First-principles data

MACE-MPA-0 (machine-learned potential) run on Sn3SSeTe (Cm) finished: volume = 28.6 Å³ per atom
PBEsol run on MoCo5 (Cmmm), +1.5% biaxial strain in the (100) plane finished: net magnetic moment = 0.70 μB per atom